Calculated properties

- a single Cu adatom on Cu(111) with Zn in a quarter of its top layer: PBEsol (remark: the same calculation in r2SCAN+rVV10 missed its lab check on metal adatoms; the added element's arrangement is assumed) adsorption energy from the free atom (negative if bound) -3.068 eV